1. BaSrMgZnN (Pmmm, #47): PET-OMat-S (machine-learned potential) average volume per atom 26.5 Å3/atom